wurtzite ZnO in P63mc, N on O's site, charge +2, spin 1/2, about Cs symmetry, nucleus: Zn with 2 O at 1.91 Å, 1 N at 1.93 Å and 2 Zn at 2.75 Å, 1.93 Å from the atom with the most spin by DD-PBE0 on HSE06 geometries (remark: this charge is never the stable one; the isotropic part lacks core polarization) -> isotropic ⁶⁷Zn hyperfine coupling a -19.5 MHz, axial ⁶⁷Zn hyperfine coupling b (A∥ = a + 2b) -0.95 MHz
monoclinic InGaZnO4 in P2/m, Se-for-O substitution (Se_{O}), Ga and Zn ordered in rows, charge +1, spin 1/2, on the O site with 2 Ga and 2 Zn at a mean 2.03 Å, about Cs symmetry, nucleus: Zn with 4 O at 1.90 to 2.03 Å and 1 Se at 2.51 Å, 2.51 Å from the atom with the most spin by PBEsol on HSE06 geometries (remark: this charge is never the stable one; the isotropic part lacks core polarization) -> isotropic ⁶⁷Zn hyperfine coupling a -8.16 MHz, axial ⁶⁷Zn hyperfine coupling b (A∥ = a + 2b) 6.10 MHz